Crystal  Theory  Remark  E_diss at 0 K [eV]
gas-phase dissociation InMe3(PMe3)⁺ → InMe3⁺ + PMe3  ωB97M-V//ωB97X-D3(BJ)  not checked against measurements  1.55
gas-phase dissociation GeEt2Cl2⁻ → GeEtCl2 + C2H5⁻  ωB97M-V//ωB97X-D3(BJ)  not checked against measurements  4.12
the gas-phase dissociation AlCl3(CO)⁺ → AlCl3 + CO⁺  ωB97M-V//ωB97X-D3(BJ)  not checked against measurements  3.83
gas-phase dissociation WF6(SMe2)⁺ (in loosely held pieces) → WF5(SMe2) + F⁺  ωB97M-V//ωB97X-D3(BJ)  not checked against measurements  12.73
gas-phase dissociation Al(CH2Ph)Cl2⁺ → AlCl2 + CH2Ph⁺  ωB97M-V//ωB97X-D3(BJ)  not checked against measurements  2.02
gas-phase dissociation Cu(NHMe)⁻ → Cu⁻ + NHMe  ωB97M-V//ωB97X-D3(BJ)  not checked against measurements  1.73
reaction ZrClBr3⁺(g) → ZrClBr2⁺(g) + Br(g)  ωB97M-V//ωB97X-D3(BJ)  not checked against measurements  1.45
gas-phase dissociation Pt(allyl)2⁻ (rearranged) → Pt(allyl) + allyl⁻  ωB97M-V//ωB97X-D3(BJ)  not checked against measurements; the ion is at best metastable  3.31
gas-phase dissociation Al(tBu)3⁻ → Al(tBu)2⁻ + tBu  ωB97M-V//ωB97X-D3(BJ)  not checked against measurements  2.00
the gas-phase dissociation Si(CH2tBu)Cl3⁺ → Si(CH2tBu)Cl2⁺ + Cl  ωB97M-V//ωB97X-D3(BJ)  not checked against measurements  1.75
the gas-phase dissociation AsO2I⁺ → AsOI + O⁺  ωB97M-V//ωB97X-D3(BJ)  not checked against measurements  5.82
the gas-phase dissociation SiH(CF3)⁺ → Si(CF3) + H⁺  ωB97M-V//ωB97X-D3(BJ)  not checked against measurements  7.22
gas-phase dissociation GaMe(OAc)⁺ → GaMe⁺ + OAc  ωB97M-V//ωB97X-D3(BJ)  not checked against measurements  4.60
the gas-phase dissociation TaCl5(CO)⁺ → TaCl4(CO) + Cl⁺  ωB97M-V//ωB97X-D3(BJ)  not checked against measurements  6.33
gas-phase dissociation ZnH(OiPr)⁺ → Zn(OiPr) + H⁺  ωB97M-V//ωB97X-D3(BJ)  not checked against measurements  7.92
gas-phase dissociation WPhF5⁻ → WF5 + Ph⁻  ωB97M-V//ωB97X-D3(BJ)  not checked against measurements  4.50
reaction TeHF⁺(g) → TeH⁺(g) + F(g)  ωB97M-V//ωB97X-D3(BJ)  not checked against measurements  3.27
gas-phase dissociation GeH2(SMe2)⁺ → GeH(SMe2)⁺ + H  ωB97M-V//ωB97X-D3(BJ)  not checked against measurements  1.91
gas-phase dissociation Si(NMe2)2(OH)⁺ → Si(NMe2)(OH)⁺ + NMe2  ωB97M-V//ωB97X-D3(BJ)  not checked against measurements  4.74
the gas-phase dissociation Au(OH)⁻ → Au + OH⁻  ωB97M-V//ωB97X-D3(BJ)  not checked against measurements  2.15
dissociation of AlH(NCO)⁺ into AlH and NCO⁺ in the gas phase  ωB97M-V//ωB97X-D3(BJ)  not checked against measurements  8.16
gas-phase dissociation BH2(NEtMe)⁺ → BH2 + NEtMe⁺ (rearranged)  ωB97M-V//ωB97X-D3(BJ)  not checked against measurements  1.82
gas-phase dissociation SiMe2(NEt2)⁺ → SiMe2⁺ + NEt2  ωB97M-V//ωB97X-D3(BJ)  not checked against measurements  5.29
gas-phase dissociation MoO(NMe2)2⁺ → Mo(NMe2)2 + O⁺  ωB97M-V//ωB97X-D3(BJ)  not checked against measurements  14.16